{"formula": "(101)-oriented alpha-cristobalite SiO2 with 4.9 Q3 Si-OH surface sites per nm²", "case": "band of the bend of OH bonded to Si (mixed with the Si-O stretch of OH bonded to Si; the 4th highest in wavenumber of 4 such; one mode per cell) at the reacting site after the step O-H* + Si(nPr)(OMe)3 → O-Si(nPr)(OMe)2* + MeOH, 1.6 nm² cell", "xc": "r²SCAN+rVV10", "remark": "not checked against measurements; the product may have lower forms", "surface-normal component of the infrared intensity per cell [km/mol]": 5.2}